Relaxed structures from a DFT study of the reaction OMe* + H* → MeOH (ligand's removal by adsorbed hydrogen; following MeOH → OMe* + H*) on bare Ta(110)

They can include metastable forms and reference structures, such as a clean host or a free molecule. Learned potentials proposed many of the starting structures, and made any amorphous part.

A slab (CH4OTa64), relaxed in r2SCAN+rVV10 with the first 32 atoms held:
70
Lattice="11.4097 0 0 -3.8032 10.7572 0 0 0 22.5" pbc="T T F"
Ta 0.951 1.345 6
Ta 3.803 1.345 6
Ta 6.656 1.345 6
Ta 9.508 1.345 6
Ta 0 4.034 6
Ta 2.852 4.034 6
Ta 5.705 4.034 6
Ta 8.557 4.034 6
Ta -0.951 6.723 6
Ta 1.902 6.723 6
Ta 4.754 6.723 6
Ta 7.606 6.723 6
Ta -1.902 9.412 6
Ta 0.951 9.412 6
Ta 3.803 9.412 6
Ta 6.656 9.412 6
Ta 0 0 8.329
Ta 2.852 0 8.329
Ta 5.705 0 8.329
Ta 8.557 0 8.329
Ta -0.951 2.689 8.329
Ta 1.902 2.689 8.329
Ta 4.754 2.689 8.329
Ta 7.606 2.689 8.329
Ta -1.902 5.379 8.329
Ta 0.951 5.379 8.329
Ta 3.803 5.379 8.329
Ta 6.656 5.379 8.329
Ta -2.852 8.068 8.329
Ta 0 8.068 8.329
Ta 2.852 8.068 8.329
Ta 5.705 8.068 8.329
Ta 3.801 1.346 10.648
Ta 6.666 1.333 10.642
Ta 9.515 1.341 10.64
Ta 0.947 1.352 10.638
Ta -0.014 4.042 10.641
Ta 5.711 4.028 10.65
Ta 8.56 4.034 10.647
Ta -0.967 6.735 10.649
Ta 4.756 6.722 10.64
Ta 7.601 6.725 10.649
Ta -1.913 9.426 10.65
Ta 0.943 9.415 10.649
Ta 3.808 9.404 10.636
Ta 2.846 4.038 10.679
Ta 1.894 6.727 10.66
Ta 6.655 9.411 10.652
Ta 0.012 0.025 12.885
Ta 2.843 0.039 12.902
Ta 4.825 2.623 12.857
Ta -0.957 2.709 12.867
Ta 1.875 2.699 12.941
Ta 7.632 2.666 12.885
Ta 0.901 5.425 12.93
Ta 3.85 5.363 12.928
Ta 6.669 5.362 12.897
Ta 9.484 5.404 12.898
Ta 5.683 8.035 12.884
Ta -0.053 8.092 12.89
Ta 2.83 8.062 12.907
Ta 8.511 8.098 12.893
Ta 1.921 10.743 12.886
Ta 4.758 10.733 12.874
H 1.34 7.127 13.978
O 2.387 4.405 14.238
C 2.388 4.416 15.69
H 3.205 3.785 16.041
H 1.43 4.032 16.039
H 2.529 5.444 16.029

A slab (CH4OTa64), relaxed in r2SCAN+rVV10 with the first 32 atoms held:
70
Lattice="11.4097 0 0 -3.8032 10.7572 0 0 0 22.5" pbc="T T F"
Ta 0.951 1.345 6
Ta 3.803 1.345 6
Ta 6.656 1.345 6
Ta 9.508 1.345 6
Ta 0 4.034 6
Ta 2.852 4.034 6
Ta 5.705 4.034 6
Ta 8.557 4.034 6
Ta -0.951 6.723 6
Ta 1.902 6.723 6
Ta 4.754 6.723 6
Ta 7.606 6.723 6
Ta -1.902 9.412 6
Ta 0.951 9.412 6
Ta 3.803 9.412 6
Ta 6.656 9.412 6
Ta 0 0 8.329
Ta 2.852 0 8.329
Ta 5.705 0 8.329
Ta 8.557 0 8.329
Ta -0.951 2.689 8.329
Ta 1.902 2.689 8.329
Ta 4.754 2.689 8.329
Ta 7.606 2.689 8.329
Ta -1.902 5.379 8.329
Ta 0.951 5.379 8.329
Ta 3.803 5.379 8.329
Ta 6.656 5.379 8.329
Ta -2.852 8.068 8.329
Ta 0 8.068 8.329
Ta 2.852 8.068 8.329
Ta 5.705 8.068 8.329
Ta 0.943 1.348 10.65
Ta 3.803 1.346 10.639
Ta 6.646 1.346 10.635
Ta 9.494 1.351 10.642
Ta -0.001 4.036 10.646
Ta 2.856 4.029 10.649
Ta 8.552 4.04 10.64
Ta -0.938 6.714 10.641
Ta 1.918 6.711 10.649
Ta 4.771 6.717 10.65
Ta 7.615 6.721 10.637
Ta 3.809 9.407 10.65
Ta 6.658 9.41 10.648
Ta 5.704 4.032 10.652
Ta -1.896 9.408 10.679
Ta 0.957 9.406 10.661
Ta 2.825 0.04 12.926
Ta 8.539 0.016 12.885
Ta 11.325 0.044 12.858
Ta 1.882 2.694 12.898
Ta 4.73 2.658 12.882
Ta 7.582 2.686 12.873
Ta 10.428 2.706 12.883
Ta 3.847 5.346 12.894
Ta -1.879 5.382 12.868
Ta 0.983 5.362 12.895
Ta 6.675 5.398 12.883
Ta -2.836 8.045 12.938
Ta 0.062 8.035 12.932
Ta 2.894 8.025 12.887
Ta 5.745 8.072 12.904
Ta 1.903 10.731 12.907
H 1.52 9.015 13.979
O -1.404 9.101 14.235
C -1.398 9.106 15.688
H -1.484 8.076 16.035
H -0.459 9.542 16.029
H -2.244 9.7 16.036

A slab (CH4OTa64), relaxed in r2SCAN+rVV10 with the first 32 atoms held:
70
Lattice="11.4097 0 0 -3.8032 10.7572 0 0 0 22.5" pbc="T T F"
Ta 0.951 1.345 6
Ta 3.803 1.345 6
Ta 6.656 1.345 6
Ta 9.508 1.345 6
Ta 0 4.034 6
Ta 2.852 4.034 6
Ta 5.705 4.034 6
Ta 8.557 4.034 6
Ta -0.951 6.723 6
Ta 1.902 6.723 6
Ta 4.754 6.723 6
Ta 7.606 6.723 6
Ta -1.902 9.412 6
Ta 0.951 9.412 6
Ta 3.803 9.412 6
Ta 6.656 9.412 6
Ta 0 0 8.329
Ta 2.852 0 8.329
Ta 5.705 0 8.329
Ta 8.557 0 8.329
Ta -0.951 2.689 8.329
Ta 1.902 2.689 8.329
Ta 4.754 2.689 8.329
Ta 7.606 2.689 8.329
Ta -1.902 5.379 8.329
Ta 0.951 5.379 8.329
Ta 3.803 5.379 8.329
Ta 6.656 5.379 8.329
Ta -2.852 8.068 8.329
Ta 0 8.068 8.329
Ta 2.852 8.068 8.329
Ta 5.705 8.068 8.329
Ta 6.661 1.339 10.642
Ta 0.94 1.354 10.645
Ta 0 4.04 10.641
Ta 2.848 4.041 10.642
Ta 5.712 4.029 10.645
Ta 8.569 4.028 10.637
Ta -0.963 6.733 10.643
Ta 4.755 6.722 10.645
Ta 7.609 6.72 10.649
Ta -1.919 9.422 10.649
Ta 3.793 9.414 10.647
Ta 6.65 9.41 10.65
Ta 9.508 1.339 10.653
Ta 3.794 1.352 10.653
Ta 1.894 6.735 10.671
Ta 0.933 9.423 10.653
Ta 3.866 5.328 12.847
Ta 2.784 0.018 12.9
Ta 5.639 0.049 12.858
Ta 11.381 0.024 12.887
Ta -0.938 2.701 12.876
Ta 1.895 2.722 12.894
Ta 4.765 2.708 12.893
Ta 7.624 2.673 12.875
Ta 6.692 5.343 12.893
Ta -1.905 5.387 12.867
Ta 0.938 5.402 12.938
Ta 5.708 8.031 12.89
Ta -0.08 8.122 12.901
Ta 8.544 8.088 12.905
Ta 4.724 10.712 12.923
Ta 2.843 8.116 12.976
H 4.354 9.008 14.001
O 1.383 7.108 14.245
C 1.339 7.111 15.696
H 0.379 6.702 16.013
H 1.44 8.141 16.041
H 2.159 6.497 16.069

A slab (CH4OTa64), relaxed in r2SCAN+rVV10 with the first 32 atoms held:
70
Lattice="11.4097 0 0 -3.8032 10.7572 0 0 0 22.5" pbc="T T F"
Ta 0.951 1.345 6
Ta 3.803 1.345 6
Ta 6.656 1.345 6
Ta 9.508 1.345 6
Ta 0 4.034 6
Ta 2.852 4.034 6
Ta 5.705 4.034 6
Ta 8.557 4.034 6
Ta -0.951 6.723 6
Ta 1.902 6.723 6
Ta 4.754 6.723 6
Ta 7.606 6.723 6
Ta -1.902 9.412 6
Ta 0.951 9.412 6
Ta 3.803 9.412 6
Ta 6.656 9.412 6
Ta 0 0 8.329
Ta 2.852 0 8.329
Ta 5.705 0 8.329
Ta 8.557 0 8.329
Ta -0.951 2.689 8.329
Ta 1.902 2.689 8.329
Ta 4.754 2.689 8.329
Ta 7.606 2.689 8.329
Ta -1.902 5.379 8.329
Ta 0.951 5.379 8.329
Ta 3.803 5.379 8.329
Ta 6.656 5.379 8.329
Ta -2.852 8.068 8.329
Ta 0 8.068 8.329
Ta 2.852 8.068 8.329
Ta 5.705 8.068 8.329
Ta 3.8 1.346 10.648
Ta 6.666 1.333 10.642
Ta 9.515 1.342 10.64
Ta 0.946 1.352 10.636
Ta -0.013 4.043 10.641
Ta 5.711 4.028 10.649
Ta 8.56 4.034 10.647
Ta -0.967 6.735 10.65
Ta 4.756 6.723 10.638
Ta 7.601 6.725 10.649
Ta -1.913 9.426 10.65
Ta 3.807 9.404 10.636
Ta 2.847 4.038 10.678
Ta 1.894 6.726 10.661
Ta 0.944 9.416 10.65
Ta 6.655 9.412 10.652
Ta 0.013 0.026 12.883
Ta 2.844 0.04 12.903
Ta 4.823 2.624 12.858
Ta -0.956 2.712 12.867
Ta 1.874 2.697 12.937
Ta 7.631 2.665 12.883
Ta 0.901 5.425 12.932
Ta 3.85 5.366 12.926
Ta 6.668 5.361 12.897
Ta 9.484 5.404 12.896
Ta 5.684 8.036 12.881
Ta -0.054 8.093 12.888
Ta 2.829 8.059 12.907
Ta 8.512 8.097 12.893
Ta 1.922 10.745 12.884
Ta 4.759 10.733 12.873
H 1.338 7.127 13.979
O 2.395 4.397 14.235
C 2.398 4.403 15.688
H 3.227 3.786 16.035
H 1.447 3.997 16.036
H 2.518 5.431 16.03

A slab (CH4OTa64), relaxed in r2SCAN+rVV10 with the first 32 atoms held:
70
Lattice="11.4097 0 0 -3.8032 10.7572 0 0 0 25" pbc="T T F"
Ta 0.951 1.345 6
Ta 3.803 1.345 6
Ta 6.656 1.345 6
Ta 9.508 1.345 6
Ta 0 4.034 6
Ta 2.852 4.034 6
Ta 5.705 4.034 6
Ta 8.557 4.034 6
Ta -0.951 6.723 6
Ta 1.902 6.723 6
Ta 4.754 6.723 6
Ta 7.606 6.723 6
Ta -1.902 9.412 6
Ta 0.951 9.412 6
Ta 3.803 9.412 6
Ta 6.656 9.412 6
Ta 0 0 8.329
Ta 2.852 0 8.329
Ta 5.705 0 8.329
Ta 8.557 0 8.329
Ta -0.951 2.689 8.329
Ta 1.902 2.689 8.329
Ta 4.754 2.689 8.329
Ta 7.606 2.689 8.329
Ta -1.902 5.379 8.329
Ta 0.951 5.379 8.329
Ta 3.803 5.379 8.329
Ta 6.656 5.379 8.329
Ta -2.852 8.068 8.329
Ta 0 8.068 8.329
Ta 2.852 8.068 8.329
Ta 5.705 8.068 8.329
Ta 3.801 1.346 10.647
Ta 6.666 1.333 10.642
Ta 9.516 1.342 10.64
Ta 0.946 1.351 10.636
Ta -0.013 4.042 10.641
Ta 5.711 4.028 10.649
Ta 8.56 4.034 10.647
Ta -0.967 6.735 10.649
Ta 4.756 6.723 10.638
Ta 7.601 6.725 10.649
Ta -1.912 9.427 10.65
Ta 3.808 9.404 10.636
Ta 2.847 4.038 10.678
Ta 1.894 6.726 10.661
Ta 0.944 9.416 10.65
Ta 6.655 9.411 10.652
Ta 0.012 0.025 12.882
Ta 2.844 0.041 12.904
Ta 4.823 2.623 12.86
Ta -0.955 2.712 12.868
Ta 1.873 2.696 12.937
Ta 7.631 2.665 12.883
Ta 0.902 5.424 12.931
Ta 3.851 5.368 12.926
Ta 6.667 5.36 12.897
Ta 9.483 5.404 12.896
Ta 5.685 8.036 12.881
Ta -0.054 8.093 12.888
Ta 2.828 8.059 12.907
Ta 8.513 8.097 12.893
Ta 1.922 10.745 12.885
Ta 4.758 10.733 12.872
H 1.338 7.126 13.979
O 2.4 4.393 14.234
C 2.403 4.4 15.687
H 3.233 3.784 16.034
H 1.453 3.996 16.035
H 2.524 5.429 16.029
